{"compound": "rhombohedral Cd3Zn3(BO3)4", "space_group": "R3", "method": "r²SCAN", "mean Bader charge (Cd) [e]": 1.36, "mean Bader charge (Zn) [e]": 1.37, "mean Bader charge (B) [e]": 2.41, "mean Bader charge (O) [e]": -1.48}
{"compound": "monoclinic Ba2PaPuO6", "space_group": "P21/c", "method": "r2SCAN+U", "mean Bader charge (Ba) [e]": 1.57, "mean Bader charge (Pa) [e]": 2.88, "mean Bader charge (Pu) [e]": 2.09, "mean Bader charge (O) [e]": -1.35}
{"compound": "monoclinic ScNb", "space_group": "P21/m", "method": "r²SCAN", "mean Bader charge (Sc) [e]": 1.22, "mean Bader charge (Nb) [e]": -1.22}
{"compound": "hexagonal Rb2Si4O9", "space_group": "P63/m", "method": "r²SCAN", "mean Bader charge (Rb) [e]": 0.88, "mean Bader charge (Si) [e]": 3.34, "mean Bader charge (O) [e]": -1.68}
{"compound": "tetragonal MgZr3Ru2", "space_group": "P4/mmm", "method": "r²SCAN", "mean Bader charge (Mg) [e]": 1.35, "mean Bader charge (Zr) [e]": 1.07, "mean Bader charge (Ru) [e]": -1.81}
{"compound": "tetragonal Pt5AlSn", "space_group": "P4/mmm", "method": "r²SCAN", "mean Bader charge (Pt) [e]": -0.64, "mean Bader charge (Al) [e]": 2.21, "mean Bader charge (Sn) [e]": 1.01}
{"compound": "monoclinic MnNpBr5", "space_group": "C2/c", "method": "r2SCAN+U", "mean Bader charge (Mn) [e]": 1.34, "mean Bader charge (Np) [e]": 2.02, "mean Bader charge (Br) [e]": -0.67}
{"compound": "TaW8", "space_group": "I4/mmm", "method": "r²SCAN", "mean Bader charge (Ta) [e]": 0.80, "mean Bader charge (W) [e]": -0.10}